a parallel bilayer of PtSe2 on HfS2 in AbC AbC stacking, sites lettered from the bottom, anions in capitals, strained to a common lattice by DFT (LDA) (remark: not checked against measurements) → interlayer spacing between the facing atomic planes 2.774 Å, electrostatic potential step (vacuum above minus below) -39.9 mV, interlayer shear mode of rigid layers 19.0 cm-1, interlayer breathing mode of rigid layers 30.9 cm-1
polar orthorhombic (Pca21) ZrO2 with Ce on 6.25% of the cation sites, clamped to the polar phase's (001) plane at -2% biaxial strain, in its own lowest orientation, one quasi-random Zr30Ce2O64 cell by r2SCAN+rVV10 (remark: not checked against measurements) → computed band gap (counting any defect levels) 2.4 eV
the gas-phase reaction BiCl2(OSiMe3) → BiCl2 + OSiMe3 by PBE0-D3(BJ) (remark: not checked against measurements) → bond dissociation enthalpy at 298 K 312.3 kJ/mol, reaction entropy at 298 K and 1 bar 184 J/(mol K)
TaN(10-11) surface reaction Ta(NH)I* → TaNI* + H* (ε phase, N-terminated slab) by harmonic transition-state theory on r2SCAN+rVV10//rev-vdW-DF2 (remark: the same calculation in rev-vdW-DF2 missed its lab check on barriers) → log10 of the forward rate constant in s⁻¹ (200 °C) 5.1, log10 of the forward rate constant in s⁻¹ (300 °C) 6.5, log10 of the forward rate constant in s⁻¹ (400 °C) 7.5, log10 of the backward rate constant in s⁻¹ (300 °C, per site at unit coverages) -0.1
gaseous FeBr(CO)2, name: bromodicarbonyliron by binary-encounter-Bethe (BEB) theory on Hartree-Fock orbitals with an ωB97M-V threshold (remark: not checked against measurements; Hartree-Fock's electronic state may differ from DFT's; a ground state's spin is unsure) → total electron-impact ionization cross section at 70 eV 11.6 Å², total electron-impact ionization cross section at 100 eV 11.6 Å², total electron-impact ionization cross section at 200 eV 9.72 Å², total electron-impact ionization cross section at 500 eV 6.06 Å², total electron-impact ionization cross section at 1000 eV 3.78 Å²
tantalum in Im-3m, substitutional Ni on the Ta site at the maximum of the generalized stacking fault energy (GSFE) curve for 1/2[1-11] slip on the (110) plane by PBEsol on r2SCAN geometries (remark: not checked against measurements) → segregation energy (on the site nearest the fault plane, negative if bound) -0.059 eV
O-site vacancy in a low-density amorphous InGaZnO4 model (4.75 g/cm³), per-site values, averaged by HISS (remark: a learned potential made the glass; not checked against measurements) → lowest single-hop barrier (charge +2, the vacancy moves) 0.72 eV
4H-silicon carbide, In substitutional on C, substitutional site 2b, coordination number 4 with Si ligands, mean bond length at the site 1.88 Å by DFT-HSE06 (remark: not checked against measurements) → emission width at 300 K (hole capture at charge -1) 0.41 eV